Calculated properties

With HSE06@PBE, we obtain for In3AlP2As2 [Cm, No. 8] a calculated energy band gap of 1.35 eV.
With r2SCAN, we obtain for the Ru-Rh compound RuRh [R-3m, No. 166] (-2.25% isotropic strain within the (11-20) plane) a calculated energy band gap of 0.00 eV.
Calculations on Au2GeS3 [Cc, No. 9] with HSE06 yield a calculated energy band gap of 0.85 eV.
Calculations on the Ti-Au compound TiAu2 [I4/mmm, No. 139] (+1.6% isotropic strain within the (001) plane) with LDA yield a calculated energy band gap of 0.00 eV.
Calculations on In2Al3P3As2 [R3m] (+0.8% biaxial strain in the (0001) plane) with RPBE yield a calculated energy band gap of 1.24 eV.
With r2SCAN, we obtain for Ca2Si2AsP2Cl3 [Cm, No. 8] (keeping the Ca2Si2AsP2Br3 lattice) a calculated energy band gap of 0.29 eV.
Calculations on MoSi3C4 [P3m1, No. 156] with PBEsol yield a calculated energy band gap of 0.00 eV.
Calculations on zinc-blende AlAs [F-43m, No. 216] (-4.5% (110) biaxial strain, out-of-plane dimension fixed) with r2SCAN yield a calculated energy band gap of 1.25 eV. Experimentally, unstrained AlAs (F-43m) has a band gap of 2.17 eV (298 K).
With PBEsol, we obtain for SnSiO4 [C2221, No. 20] a calculated energy band gap of 3.02 eV.
Calculations on a free-standing 2D crystal of niobium molybdenum sulfide NbMoS4 (uniaxially strained in-plane by +0.75%, normal to a shortest lattice vector) with r2SCAN yield a calculated energy band gap of 0.00 eV.
With vdW-DF-cx, we obtain for the niobium iron germanide NbFe6Ge6 [P6/mmm, No. 191] a calculated energy band gap of 0.00 eV.
With HSE06@PBE, we obtain for Ga4SeS3 [P3m1, No. 156] (+2.4% axial strain along [1-100] at fixed cross-section) a calculated energy band gap of 1.88 eV.
With TPSS, we obtain for half-Heusler IrMnSb (+2.4% axial strain along [001] at fixed cross-section) a calculated energy band gap of 0.00 eV.
With PBE0@PBE, we obtain for the indium gallium selenide InGa3Se4 [P3m1, No. 156] a calculated energy band gap of 1.97 eV.
Calculations on the zirconium tantalum carbide ZrTaC2 [P3m1, No. 156] with PBE yield a calculated energy band gap of 0.00 eV.
With GW (G0W0 from PBE), we obtain for the sodium lead iodide NaPbI3 [Pm-3m, No. 221] a calculated energy band gap of 2.09 eV.
With r²SCAN+rVV10, we obtain for the gold sulfide AuS2 [Fmmm, No. 69] a calculated energy band gap of 0.00 eV.
Calculations on antifluorite K2O (-0.8% uniaxial strain parallel to [111]) with LDA yield a calculated energy band gap of 2.38 eV.
Calculations on a sheet of PbS with LDA yield a calculated energy band gap of 1.47 eV.
Calculations on beta-Si3N4 [P63/m, No. 176] (+0.5% isotropic strain within the (0001) plane) with HSE06@PBE yield a calculated energy band gap of 5.80 eV. In the lab, unstrained Si3N4 (amorphous) shows a band gap of 5.0 eV (approximate value).
With PBE0@PBE, we obtain for MgZnO2 [Pmm2] a calculated energy band gap of 4.69 eV. Experimentally, Mg0.5Zn0.5O (alloy) has a band gap of 4.5 eV (film).
Calculations on ZB GaAs (+1% isotropic strain within the (110) plane) with GW (G0W0 from PBE) yield a calculated energy band gap of 1.14 eV. Measurements on unstrained GaAs (zincblende, F-43m) find a band gap of 1.4 eV.
Calculations on Hf2ZrSiO8 [Pmm2, No. 25] with PBE+U yield a calculated energy band gap of 1.68 eV.
Calculations on NbWN2Cl2 [Cm] (-1.2% biaxial strain in the (100) plane) with PBE+D3(BJ) yield a calculated energy band gap of 0.00 eV.